Simulation summary

When a neutral Ca vacancy (next to 4 Ca and 12 Pd) in Ca3MgPd8 (P1) (36-atom cell) is calculated with HSE06, the density of states within about 0.4 eV of the Fermi energy is 0.391 states/eV per atom.

When Ca4Mg2As2BiSb (Cm) is calculated with AK13, the harmonic mean of the directional hole effective masses is 0.613 mₑ.

We ran HSEsol on the (100) surface of GaAs (P42/mnm) (13.8 Å film) and found that its valence band maximum below the vacuum level is 5.5 eV. In experiments on GaAs (F-43m), the ionisation energy is 5.34 eV (single crystal, (100) face, c(4x4) reconstruction).

We ran LDA on neutral V(Ge) (4-fold site) in AlGe3Ni4Sr2 (P-4m2) (30-atom simulation cell) and found that its density of states within about 0.4 eV of the Fermi energy is 0.684 states/eV per atom.

We ran r2SCAN on an AsNb3P2(010) slab (Fdd2) (d_slab = 14.3 Å) and found that its valence band maximum below the vacuum level is 4.0 eV.

We ran PBEsol on neutral V(F) (site 2 of 3) in F6GaPd (P-1) (32-atom simulation cell) and found that its density of states within about 0.4 eV of the Fermi energy is 0.421 states/eV per atom.

When an AcBi2Li3(11-20) slab (P-3m1) (d_slab = 4.8 Å) is calculated with r2SCAN, the valence band maximum below the vacuum level is 3.8 eV.

We ran MACE-MPA-0 (machine-learned potential) on Ti(Sc) (site 2 of 3) in Ir6Sc5Sn (C2/m) (1-in-10 replacement) and found that its substitution energy E_sub is 0.5 eV.